First-principles data

1. Ca5PdO6 (calcium palladium oxide) in C2/m: r²SCAN pressure coefficient of the band gap dE_g/dP 6.6 meV/GPa, calculated band gap volume deformation potential -0.82 eV, calculated logarithmic volume derivative of the minimum direct bandgap -0.82 eV, log-log slope of magnetic moment versus volume 0.07, hydrostatic bulk modulus 124 GPa
2. La2Ni2In3 intermetallic in C2/m: r²SCAN elastic constant C44 46.1 GPa, elastic constant C55 30.1 GPa, elastic constant C66 30.0 GPa, elastic constant C15 8.2 GPa, elastic constant C25 -0.6 GPa, elastic constant C35 4.4 GPa
3. SnNb5Se8 (tin niobium selenide) in C2/m: r²SCAN interband imaginary permittivity ε″ at 0.5 eV 39, interband imaginary permittivity ε″ at 0.75 eV 23, interband imaginary permittivity ε″ at 1 eV 23, interband imaginary permittivity ε″ at 1.25 eV 24, interband imaginary permittivity ε″ at 1.5 eV 20, interband imaginary permittivity ε″ at 2 eV 16
4. Np2Tc3Si4 (neptunium technetium silicide) in P2_1/c: r²SCAN heat of formation -0.7 eV per atom
5. Hf4ZnC2Bi in P-6m2: r²SCAN R(450 nm) 40 %, R(550 nm) 54 %, R(633 nm) 59 %, R(650 nm) 61 %
6. Ba3Al2(PO4)4 in P-1: r²SCAN density of states effective mass for electrons 0.53 m₀, effective density of states in the conduction band at 300 K 9.7e+18 cm^-3, energy separation between the two lowest conduction bands 0.79 eV, mh* 25 m₀, hole DOS mass mdh 14 m₀, effective valence band density of states (300 K) 1.3e+21 cm^-3
7. BaAgAu2Zn2 intermetallic in P-3m1: r²SCAN heat of formation -0.4 eV per atom
8. Cu4Te3S in Pmn21: HSE calculated E_gap 0.0 eV